DD-PBE0 on HSE06 geometries gives the Sn$_{\mathrm{Ga}}$–Fe$_{\mathrm{Ga}}$ center in gallium nitride (GaN) (charge 0, spin 2, about Cs symmetry, nucleus: Ga with 4 N at 1.92 to 1.96 Å, 3.26 Å from the atom with the most spin, mean of 2 alike) a nuclear quadrupole coupling constant (NQCC) of gallium-69 of 6.26 MHz and a N↑ − N↓ in the atom's Voronoi cell of 0.004 electrons.